DFT results

We ran LAK with a full core hole on r²SCAN geometries on an O atom (neighbours In at 2.04 Å (which has 5 O), In at 2.07 Å (6 O), In at 2.11 Å (5 O)) in amorphous In-Zn-O with In:Zn = 5:1 (quench 5, defect-free, rearranged to lower energy, 1 eV broadening, energies calibrated to expt. ZnO peak) (remark: not checked against measurements; a learned potential made the glass) and found that its absolute height of the 1st of 4 peaks in the oxygen K-edge absorption spectrum is 0.80 Mb, its O K-edge XANES peak height (absolute cross section, 2nd of 4 peaks) is 0.58 Mb, its oxygen K-edge X-ray absorption cross section at peak 3 of 4 is 0.58 Mb and its oxygen K-edge X-ray absorption cross section at peak 4 of 4 is 0.54 Mb.

When an O atom (of a hydroxyl; neighbours In at 2.23 Å (which has 5 O), In at 2.25 Å (5 O), In at 2.29 Å (6 O); H at 0.993 Å; 0.99 Å from the defect) at interstitial H (charge +1; as a hydroxyl; nearest metals Zn at 2.3 Å, In at 2.6 Å, In at 2.7 Å, In at 2.8 Å and In at 3.0 Å) in amorphous In-Zn-O with In:Zn = 2:1 (1 eV broadening, energies calibrated against the measured ZnO peak) is calculated with r²SCAN with half a core hole (remark: not checked against measurements; a learned potential made the glass), the absolute height of the 1st of 2 peaks in the oxygen K-edge absorption spectrum is 0.73 Mb and the O K-edge XANES peak height (absolute cross section, 2nd of 2 peaks) is 1.47 Mb.

We ran r²SCAN with half a core hole on an O atom (neighbours Ga at 1.85 Å (which has 4 O), Ga at 1.91 Å (5 O), Ga at 1.97 Å (4 O)) in amorphous In-Ga-O with In:Ga = 1:5 (pristine, quenched model 2, 1 eV broadening, energies calibrated against the measured ZnO peak) (remark: not checked against measurements; a learned potential made the glass) and found that its absolute height of the 1st of 3 peaks in the oxygen K-edge absorption spectrum is 1.37 Mb, its O K-edge XANES peak height (absolute cross section, 2nd of 3 peaks) is 0.49 Mb and its oxygen K-edge X-ray absorption cross section at peak 3 of 3 is 0.46 Mb.

When an O atom (neighbours Ga at 1.86 Å (which has 4 O), Ga at 1.88 Å (4 O), In at 2.18 Å (5 O)) in amorphous In-Ga-Zn-O (In:Ga:Zn = 2:2:1) (pristine, quenched model 6, 1 eV broadening, energies calibrated against the measured ZnO peak) is calculated with r²SCAN with half a core hole (remark: not checked against measurements; a learned potential made the glass), the absolute height of the 1st of 2 peaks in the oxygen K-edge absorption spectrum is 1.25 Mb and the O K-edge XANES peak height (absolute cross section, 2nd of 2 peaks) is 0.45 Mb.

When an O atom (neighbours Ga at 1.85 Å (which has 4 O), Ga at 1.95 Å (4 O), Ga at 1.97 Å (4 O); 2.09 Å from the defect) at an O vacancy (charge +2; the missing O was bonded to 2 Ga and 1 Zn; nearest metals Ga at 1.9 Å, Zn at 2.3 Å, Ga at 2.6 Å, Zn at 3.2 Å and Zn at 3.2 Å) in amorphous In-Ga-Zn-O (In:Ga:Zn = 1:2:1) (1 eV broadening, energies calibrated against the measured ZnO peak) is calculated with LAK with a full core hole on r²SCAN geometries (remark: not checked against measurements; a learned potential made the glass), the absolute height of the 1st of 3 peaks in the oxygen K-edge absorption spectrum is 1.14 Mb, the O K-edge XANES peak height (absolute cross section, 2nd of 3 peaks) is 0.79 Mb and the oxygen K-edge X-ray absorption cross section at peak 3 of 3 is 0.58 Mb.

We ran r²SCAN with a full core hole on an O atom (neighbours Zn at 1.91 Å (which has 4 O), Zn at 1.93 Å (4 O), Zn at 1.96 Å (4 O); 3.11 Å from the defect) at an O vacancy (charge +2; the missing O was bonded to 2 In and 2 Zn; nearest metals Zn at 1.8 Å, In at 2.6 Å, Zn at 2.6 Å, In at 2.7 Å and In at 3.4 Å) in amorphous In-Ga-Zn oxide (In:Ga:Zn = 2:1:3) (1 eV broadening, energy scale calibrated to ZnO's measured peak) (remark: not checked against measurements; a learned potential made the glass; includes a lasting rearrangement of the glass) and found that its absolute height of the 1st of 3 peaks in the oxygen K-edge absorption spectrum is 0.84 Mb, its O K-edge XANES peak height (absolute cross section, 2nd of 3 peaks) is 0.93 Mb and its oxygen K-edge X-ray absorption cross section at peak 3 of 3 is 0.42 Mb.

We ran r²SCAN with a full core hole on an O atom (neighbours Ga at 1.88 Å (which has 4 O), Zn at 1.93 Å (4 O), Zn at 2.09 Å (4 O), Zn at 2.10 Å (4 O); 1.54 Å from the defect) at an O vacancy (charge +2; the missing O was bonded to 1 Ga and 3 Zn; nearest metals Zn at 1.8 Å, Zn at 2.1 Å, Zn at 2.3 Å, Ga at 2.5 Å and Zn at 3.2 Å) in amorphous Ga-Zn oxide (Ga:Zn = 1:5) (1 eV broadening, energy scale calibrated to ZnO's measured peak) (remark: not checked against measurements; a learned potential made the glass) and found that its O K-edge XAS cross section at the maximum of the sole peak is 1.11 Mb.

We ran r²SCAN with a full core hole on an O atom (neighbours Ga at 1.82 Å (which has 4 O), Ga at 1.83 Å (4 O); 3.11 Å from the defect) at an O vacancy (charge 0; the missing O was bonded to 2 In, 1 Ga and 1 Zn; nearest metals Ga at 2.0 Å, Zn at 2.5 Å, In at 2.6 Å, In at 2.9 Å and Zn at 3.3 Å) in amorphous InGaZnO4 of low density (4.75 g/cm³) (1 eV broadening, energy scale calibrated to ZnO's measured peak) (remark: not checked against measurements; a learned potential made the glass) and found that its absolute height of the 1st of 2 peaks in the oxygen K-edge absorption spectrum is 1.05 Mb and its O K-edge XANES peak height (absolute cross section, 2nd of 2 peaks) is 0.48 Mb.

We ran r²SCAN with half a core hole on an O atom (of a hydroxyl; neighbours Ga at 1.96 Å (which has 5 O), Ga at 2.28 Å (5 O), In at 2.28 Å (6 O); H at 0.990 Å; 0.99 Å from the defect) at interstitial H (charge +1; as a hydroxyl; nearest metals Ga at 2.4 Å, In at 2.6 Å, Ga at 2.7 Å, In at 2.7 Å and Ga at 2.8 Å) in amorphous In-Ga oxide (In:Ga = 2:1) (1 eV broadening, energy scale calibrated to ZnO's measured peak) (remark: not checked against measurements; a learned potential made the glass) and found that its absolute height of the 1st of 2 peaks in the oxygen K-edge absorption spectrum is 0.91 Mb and its O K-edge XANES peak height (absolute cross section, 2nd of 2 peaks) is 1.62 Mb.

When an O atom (neighbours Zn at 2.06 Å (which has 5 O), In at 2.10 Å (5 O), In at 2.17 Å (6 O), In at 2.19 Å (6 O)) in amorphous In-Ga-Zn oxide (In:Ga:Zn = 10:1:1) (defect-free, quenched sample 5, 1 eV broadening, energy scale calibrated to ZnO's measured peak) is calculated with r²SCAN with half a core hole (remark: not checked against measurements; a learned potential made the glass), the absolute height of the 1st of 3 peaks in the oxygen K-edge absorption spectrum is 1.14 Mb, the O K-edge XANES peak height (absolute cross section, 2nd of 3 peaks) is 0.76 Mb and the oxygen K-edge X-ray absorption cross section at peak 3 of 3 is 0.78 Mb.

When an O atom (neighbours Ga at 1.86 Å (which has 4 O), In at 2.25 Å (4 O), Zn at 2.25 Å (4 O), In at 2.29 Å (6 O); 2.45 Å from the defect) at an O vacancy (charge 0; the missing O was bonded to 1 In, 1 Ga and 1 Zn; nearest metals Ga at 1.5 Å, In at 1.7 Å, Zn at 2.0 Å, Ga at 3.1 Å and Zn at 3.5 Å) in amorphous In-Ga-Zn-O (In:Ga:Zn = 2:1:1) (1 eV broadening, energies calibrated against the measured ZnO peak) is calculated with r²SCAN with a full core hole (remark: not checked against measurements; a learned potential made the glass), the absolute height of the 1st of 2 peaks in the oxygen K-edge absorption spectrum is 1.20 Mb and the O K-edge XANES peak height (absolute cross section, 2nd of 2 peaks) is 0.96 Mb.

When an O atom (of a hydroxyl; neighbours Ga at 2.00 Å (which has 5 O), In at 2.13 Å (5 O), In at 2.47 Å (5 O); H at 1.000 Å; 1.0 Å from the defect) at interstitial H (charge +1; as a hydroxyl; nearest metals Zn at 2.5 Å, Ga at 2.5 Å, Zn at 2.5 Å, In at 2.7 Å and In at 2.7 Å) in amorphous In-Ga-Zn-O (In:Ga:Zn = 2:1:2) (1 eV broadening, energies calibrated against the measured ZnO peak) is calculated with r²SCAN with a full core hole (remark: not checked against measurements; a learned potential made the glass; includes a lasting rearrangement of the glass), the absolute height of the 1st of 2 peaks in the oxygen K-edge absorption spectrum is 0.73 Mb and the O K-edge XANES peak height (absolute cross section, 2nd of 2 peaks) is 1.31 Mb.

We ran r²SCAN with a full core hole on an O atom (neighbours Zn at 2.04 Å (which has 4 O), Zn at 2.08 Å (4 O), In at 2.19 Å (4 O), In at 2.20 Å (6 O); 2.49 Å from the defect) at an O vacancy (charge +2; the missing O was bonded to 4 In; nearest metals In at 2.4 Å, In at 2.4 Å, In at 2.5 Å, In at 2.7 Å and Zn at 3.0 Å) in amorphous In-Zn-O with In:Zn = 1:2 (1 eV broadening, energies calibrated against the measured ZnO peak) (remark: not checked against measurements; a learned potential made the glass; the structure isn't a minimum in HSE06) and found that its absolute height of the 1st of 2 peaks in the oxygen K-edge absorption spectrum is 1.04 Mb and its O K-edge XANES peak height (absolute cross section, 2nd of 2 peaks) is 0.64 Mb.

We ran LAK with a full core hole on r²SCAN geometries on an O atom (neighbours Ga at 1.82 Å (which has 4 O), Ga at 1.87 Å (4 O), Ga at 1.99 Å (5 O)) in amorphous In-Ga-Zn-O (In:Ga:Zn = 1:4:1) (pristine, quenched model 1, 1 eV broadening, energies calibrated against the measured ZnO peak) (remark: not checked against measurements; a learned potential made the glass) and found that its absolute height of the 1st of 2 peaks in the oxygen K-edge absorption spectrum is 0.99 Mb and its O K-edge XANES peak height (absolute cross section, 2nd of 2 peaks) is 1.05 Mb.

We ran r²SCAN with half a core hole on an O atom (neighbours Ga at 1.98 Å (which has 4 O), In at 2.15 Å (5 O), In at 2.22 Å (5 O), In at 2.27 Å (5 O); 2.7 Å from the defect) at an O vacancy (charge 0; the missing O was bonded to 4 In; nearest metals In at 1.5 Å, In at 2.2 Å, In at 2.2 Å, In at 2.5 Å and In at 3.7 Å) in amorphous In-Ga oxide (In:Ga = 3:1) (1 eV broadening, energy scale calibrated to ZnO's measured peak) (remark: not checked against measurements; a learned potential made the glass) and found that its absolute height of the 1st of 2 peaks in the oxygen K-edge absorption spectrum is 0.86 Mb and its O K-edge XANES peak height (absolute cross section, 2nd of 2 peaks) is 1.05 Mb.

We ran r²SCAN with a full core hole on an O atom (neighbours Ga at 1.88 Å (which has 5 O), In at 2.08 Å (6 O), In at 2.22 Å (6 O)) in amorphous In-Ga-Zn-O (In:Ga:Zn = 4:2:3) (pristine, quenched model 5, 1 eV broadening, energies calibrated against the measured ZnO peak) (remark: not checked against measurements; a learned potential made the glass) and found that its absolute height of the 1st of 3 peaks in the oxygen K-edge absorption spectrum is 0.81 Mb, its O K-edge XANES peak height (absolute cross section, 2nd of 3 peaks) is 1.10 Mb and its oxygen K-edge X-ray absorption cross section at peak 3 of 3 is 0.42 Mb.

We ran LAK with a full core hole on r²SCAN geometries on an O atom (neighbours In at 2.23 Å (which has 5 O), In at 2.24 Å (6 O), In at 2.28 Å (6 O), In at 2.33 Å (5 O)) in amorphous In-Ga-Zn oxide (In:Ga:Zn = 3:2:1) (defect-free, quenched sample 1, 1 eV broadening, energy scale calibrated to ZnO's measured peak) (remark: not checked against measurements; a learned potential made the glass) and found that its absolute height of the 1st of 3 peaks in the oxygen K-edge absorption spectrum is 0.94 Mb, its O K-edge XANES peak height (absolute cross section, 2nd of 3 peaks) is 0.94 Mb and its oxygen K-edge X-ray absorption cross section at peak 3 of 3 is 0.35 Mb.

We ran r²SCAN with a full core hole on an O atom (neighbours In at 2.07 Å (which has 4 O), In at 2.11 Å (5 O), In at 2.14 Å (5 O); 2.1 Å from the defect) at an O vacancy (charge +2; the missing O was bonded to 4 In; nearest metals In at 2.2 Å, In at 2.6 Å, In at 2.7 Å, In at 2.8 Å and In at 3.6 Å) in amorphous In2O3 (a-In2O3) (1 eV broadening, energies calibrated against the measured ZnO peak) (remark: not checked against measurements; a learned potential made the glass; includes a lasting rearrangement of the glass) and found that its absolute height of the 1st of 4 peaks in the oxygen K-edge absorption spectrum is 1.27 Mb, its O K-edge XANES peak height (absolute cross section, 2nd of 4 peaks) is 0.56 Mb, its oxygen K-edge X-ray absorption cross section at peak 3 of 4 is 0.56 Mb and its oxygen K-edge X-ray absorption cross section at peak 4 of 4 is 0.33 Mb.

When an O atom (neighbours Ga at 1.94 Å (which has 4 O), Ga at 1.95 Å (4 O), Ga at 2.17 Å (5 O), In at 2.25 Å (5 O)) in amorphous In-Ga-O with In:Ga = 1:1 (pristine, quenched model 8, 1 eV broadening, energies calibrated against the measured ZnO peak) is calculated with r²SCAN with half a core hole (remark: not checked against measurements; a learned potential made the glass), the absolute height of the 1st of 2 peaks in the oxygen K-edge absorption spectrum is 1.52 Mb and the O K-edge XANES peak height (absolute cross section, 2nd of 2 peaks) is 1.14 Mb.

We ran r²SCAN with a full core hole on the mean spectrum of 56 random O atoms in amorphous Ga-Zn-O with Ga:Zn = 1:2 (pristine, broadened by 1 eV, energies aligned to the experimental peak of ZnO) (remark: not checked against measurements; a learned potential made the glass) and found that its O K-edge XAS cross section at the maximum of the sole peak is 1.07 Mb.

We ran r²SCAN with a full core hole on an O atom (neighbours Ga at 1.82 Å (which has 4 O), Ga at 1.89 Å (5 O), Zn at 1.97 Å (5 O)) in amorphous In-Ga-Zn oxide (In:Ga:Zn = 1:3:2) (defect-free, quenched sample 6, 1 eV broadening, energy scale calibrated to ZnO's measured peak) (remark: not checked against measurements; a learned potential made the glass) and found that its absolute height of the 1st of 3 peaks in the oxygen K-edge absorption spectrum is 1.25 Mb, its O K-edge XANES peak height (absolute cross section, 2nd of 3 peaks) is 0.51 Mb and its oxygen K-edge X-ray absorption cross section at peak 3 of 3 is 0.63 Mb.

When an O atom (neighbours Ga at 1.90 Å (which has 4 O), Ga at 1.91 Å (4 O), Zn at 1.97 Å (4 O), Zn at 2.14 Å (5 O)) in amorphous Ga-Zn oxide (Ga:Zn = 2:1) (defect-free, quenched sample 6, 1 eV broadening, energy scale calibrated to ZnO's measured peak) is calculated with r²SCAN with a full core hole (remark: not checked against measurements; a learned potential made the glass), the absolute height of the 1st of 3 peaks in the oxygen K-edge absorption spectrum is 1.43 Mb, the O K-edge XANES peak height (absolute cross section, 2nd of 3 peaks) is 0.95 Mb and the oxygen K-edge X-ray absorption cross section at peak 3 of 3 is 0.37 Mb.

We ran r²SCAN with half a core hole on an O atom (neighbours Ga at 1.88 Å (which has 5 O), Ga at 1.88 Å (4 O), In at 2.15 Å (6 O), Zn at 2.33 Å (5 O)) in amorphous In-Ga-Zn-O (In:Ga:Zn = 2:3:1) (pristine, quenched model 6, 1 eV broadening, energies calibrated against the measured ZnO peak) (remark: not checked against measurements; a learned potential made the glass) and found that its absolute height of the 1st of 2 peaks in the oxygen K-edge absorption spectrum is 1.75 Mb and its O K-edge XANES peak height (absolute cross section, 2nd of 2 peaks) is 1.08 Mb.

We ran r²SCAN with a full core hole on an O atom (neighbours Ga at 1.82 Å (which has 4 O), Zn at 1.95 Å (4 O), Zn at 2.01 Å (4 O)) in amorphous Ga-Zn oxide (Ga:Zn = 5:1) (defect-free, quenched sample 1, 1 eV broadening, energy scale calibrated to ZnO's measured peak) (remark: not checked against measurements; a learned potential made the glass) and found that its absolute height of the 1st of 3 peaks in the oxygen K-edge absorption spectrum is 1.07 Mb, its O K-edge XANES peak height (absolute cross section, 2nd of 3 peaks) is 0.67 Mb and its oxygen K-edge X-ray absorption cross section at peak 3 of 3 is 0.44 Mb.

When an O atom (neighbours Zn at 1.92 Å (which has 4 O), Zn at 1.99 Å (4 O), Zn at 2.07 Å (5 O), In at 2.14 Å (5 O)) in amorphous In-Ga-Zn-O (In:Ga:Zn = 1:3:6) (pristine, quenched model 7, 1 eV broadening, energies calibrated against the measured ZnO peak) is calculated with r²SCAN with a full core hole (remark: not checked against measurements; a learned potential made the glass), the absolute height of the 1st of 3 peaks in the oxygen K-edge absorption spectrum is 0.97 Mb, the O K-edge XANES peak height (absolute cross section, 2nd of 3 peaks) is 0.90 Mb and the oxygen K-edge X-ray absorption cross section at peak 3 of 3 is 0.54 Mb.

When an O atom (neighbours Ga at 1.83 Å (which has 4 O), In at 2.06 Å (5 O), In at 2.15 Å (5 O)) in amorphous In-Ga-O with In:Ga = 1:2 (pristine, quenched model 5, 1 eV broadening, energies calibrated against the measured ZnO peak) is calculated with r²SCAN with a full core hole (remark: not checked against measurements; a learned potential made the glass), the absolute height of the 1st of 4 peaks in the oxygen K-edge absorption spectrum is 1.21 Mb, the O K-edge XANES peak height (absolute cross section, 2nd of 4 peaks) is 0.88 Mb, the oxygen K-edge X-ray absorption cross section at peak 3 of 4 is 0.60 Mb and the oxygen K-edge X-ray absorption cross section at peak 4 of 4 is 0.42 Mb.

When an O atom (neighbours Ga at 1.85 Å (which has 4 O), Zn at 2.10 Å (4 O), Zn at 2.11 Å (4 O), In at 2.48 Å (6 O); 1.64 Å from the defect) at an O vacancy (charge +2; the missing O was bonded to 1 In, 1 Ga and 2 Zn; nearest metals Zn at 1.9 Å, Zn at 2.2 Å, Ga at 2.4 Å, In at 2.6 Å and Zn at 3.1 Å) in amorphous In-Ga-Zn oxide (In:Ga:Zn = 5:1:6) (1 eV broadening, energy scale calibrated to ZnO's measured peak) is calculated with r²SCAN with half a core hole (remark: not checked against measurements; a learned potential made the glass), the absolute height of the 1st of 3 peaks in the oxygen K-edge absorption spectrum is 0.96 Mb, the O K-edge XANES peak height (absolute cross section, 2nd of 3 peaks) is 1.06 Mb and the oxygen K-edge X-ray absorption cross section at peak 3 of 3 is 0.85 Mb.

We ran LAK with a full core hole on r²SCAN geometries on an O atom (of a hydroxyl; neighbours Zn at 1.99 Å (which has 4 O), Zn at 2.00 Å (4 O), Zn at 2.08 Å (4 O); H at 0.977 Å; 0.98 Å from the defect) at interstitial H (charge +1; as a hydroxyl; nearest metals Zn at 2.5 Å, Zn at 2.5 Å, Zn at 2.5 Å, Zn at 2.6 Å and Zn at 2.7 Å) in amorphous In-Zn oxide (In:Zn = 1:5) (1 eV broadening, energy scale calibrated to ZnO's measured peak) (remark: not checked against measurements; a learned potential made the glass) and found that its absolute height of the 1st of 3 peaks in the oxygen K-edge absorption spectrum is 1.13 Mb, its O K-edge XANES peak height (absolute cross section, 2nd of 3 peaks) is 1.14 Mb and its oxygen K-edge X-ray absorption cross section at peak 3 of 3 is 0.50 Mb.

When an O atom (neighbours Zn at 1.97 Å (which has 4 O), Zn at 2.02 Å (4 O), In at 2.15 Å (5 O), In at 2.32 Å (5 O)) in amorphous In-Zn-O with In:Zn = 1:1 (pristine, quenched model 5, 1 eV broadening, energies calibrated against the measured ZnO peak) is calculated with LAK with a full core hole on r²SCAN geometries (remark: not checked against measurements; a learned potential made the glass), the absolute height of the 1st of 3 peaks in the oxygen K-edge absorption spectrum is 1.00 Mb, the O K-edge XANES peak height (absolute cross section, 2nd of 3 peaks) is 0.84 Mb and the oxygen K-edge X-ray absorption cross section at peak 3 of 3 is 0.49 Mb.

We ran LAK with a full core hole on r²SCAN geometries on an O atom (neighbours Ga at 1.86 Å (which has 4 O), Ga at 1.87 Å (4 O), Zn at 1.96 Å (4 O)) in amorphous Ga-Zn oxide (Ga:Zn = 1:1) (defect-free, quenched sample 1, 1 eV broadening, energy scale calibrated to ZnO's measured peak) (remark: not checked against measurements; a learned potential made the glass) and found that its absolute height of the 1st of 2 peaks in the oxygen K-edge absorption spectrum is 1.28 Mb and its O K-edge XANES peak height (absolute cross section, 2nd of 2 peaks) is 0.72 Mb.

When an O atom (neighbours Zn at 1.94 Å (which has 4 O), Zn at 1.99 Å (4 O), Zn at 2.06 Å (4 O), Zn at 2.07 Å (4 O); 3.94 Å from the defect) at an O vacancy (charge 0; the missing O was bonded to 4 Zn; nearest metals Zn at 1.2 Å, Zn at 1.5 Å, Zn at 2.6 Å, Zn at 3.0 Å and Zn at 3.0 Å) in amorphous In-Zn oxide (In:Zn = 1:3) (1 eV broadening, energy scale calibrated to ZnO's measured peak) is calculated with r²SCAN with half a core hole (remark: not checked against measurements; a learned potential made the glass; it may ionize in a larger cell; includes a lasting rearrangement of the glass), the O K-edge XAS cross section at the maximum of the sole peak is 1.19 Mb.